First-principles data

gaseous Al(NCO)3
functional: PBE0-D3(BJ)
permanent dipole moment: 0.05 D
E(HOMO): -8.88 eV
theoretical HOMO-LUMO separation: 7.31 eV
zero-point vibrational energy: 110.2 kJ mol⁻¹
absolute entropy at 298 K (standard state): 424 J/(mol K)
harmonic frequency of the strongest IR band: 2389 1/cm

gaseous Ge(NEt2)4
functional: PBE0-D3(BJ)
permanent dipole moment: 0.34 D
E(HOMO): -5.85 eV
theoretical HOMO-LUMO separation: 5.64 eV
zero-point vibrational energy: 1464.8 kJ mol⁻¹
absolute entropy at 298 K (standard state): 774 J/(mol K)
harmonic frequency of the strongest IR band: 3121 1/cm